Computed values

* reaction TaCl₂Br(g) + e⁻ → TaCl₂⁺(g) + Br⁻(g) + e⁻: ωB97M-V//ωB97X-D3(BJ) (remark: not checked against measurements; a ground state's spin is unsure) thermochemical threshold energy at 0 K 8.53 eV
* α-Al₂O₃ (R-3c), Va_Al-N_O complex, charge -1, spin 1/2, about C1 symmetry, nucleus: O with 4 Al at 1.84 to 1.94 Å, 2.42 Å from the atom with the most spin: PBEsol on HSE06 geometries isotropic ¹⁷O hyperfine coupling a -9.37 MHz, axial ¹⁷O hyperfine coupling b (A∥ = a + 2b) -5.38 MHz, quadrupole coupling eQVzz/h of ¹⁷O 1.85 MHz, net spin on the atom (in its Voronoi cell) 0.031 electrons
* amorphous InGaZnO4, O atom (bonded to 1 In, 1 Ga and 1 Zn; 3.88 Å from the defect) at an O vacancy holding one H (charge +1; as H on metal; the missing O was bonded to 2 In, 1 Ga and 1 Zn; nearest metals In at 2.0 Å, Zn at 2.1 Å, Ga at 2.2 Å, In at 2.8 Å and Zn at 3.2 Å): LAK on r2SCAN geometries (remark: such values missed their lab check; a learned potential made the glass) quadrupole coupling C_Q of ¹⁷O 5.07 MHz
* Sc-doped anatase TiO₂ with 2 Sc substituting for Ti and 1 oxygen vacancy per 12 formula units, minimum-energy configuration among those examined, symmetry P1, at zero applied stress, ideal anatase axes ordered a ≤ b: DFT (LDA) (remark: not checked against measurements; the cell is polar, so this may be a frozen ferroelectric's response; includes local shifts around the defects) ionic polarization from formal charges 4.4 μC/cm²
* a-In–Ga–Zn–O with cation ratio In:Ga:Zn = 2:2:1, O atom (bonded to 3 In; 3.49 Å from the defect) at interstitial H (charge -1; as a hydroxyl; nearest metals In at 2.5 Å, Zn at 2.5 Å, In at 2.9 Å, Zn at 3.0 Å and In at 3.2 Å): DFT (r2SCAN) (remark: not checked against measurements; a learned potential made the glass; metals trap two of the electrons, and in HSE06 such forms are almost never as stable as charge +1; includes a lasting rearrangement of the glass; without the cell's charged background, about 0.2 eV higher per unit of positive charge; with the core hole its sign may differ) initial-state O 1s binding-energy shift (relative to its element's mean in the defect-free film) -0.34 eV, initial-state O 1s binding-energy shift (relative to the same atom without the defect) -0.23 eV
* wurtzite AlN with 16.7% Y on the cation sublattice, fully relaxed, one Al₄₀Y₈N₄₈ SQS, uniform switching through the layered hexagonal (P6_3/mmc) structure: r2SCAN+rVV10 (remark: not checked against measurements) switching barrier 237.4 meV per formula unit, energy of the reversed state relative to the start, with the dopants left in place 5.2 meV per formula unit
* clean Si(001)-2×1 with rebonded SB steps, reaction SiHCl(g) → SiHCl* (addition to dangling bonds; the Si atom bridges the two sites) at two neighbouring rebonded atoms at a step's foot (bare Si and bare Si), 4.73 nm² cell: r2SCAN+rVV10 (remark: this method missed its lab check on barriers; no saddle was found; the steps were kept buckled, though a level form with spins is lower in some methods) activation barrier (from the start of the path) 0.00 eV
* t-phase Hf₀.₅Zr₀.₅O₂ (P42/nmc) with 9.38% Mg (cation-site basis) and 4.69% compensating O vacancies (O-site basis), fully relaxed Zr₁₅Hf₁₄Mg₃O₆₁ supercell, one special quasi-random structure: DFT (r2SCAN) (remark: not checked against measurements; the tetragonal cell is distorted, and is tetragonal only on average) mean optical permittivity 4.71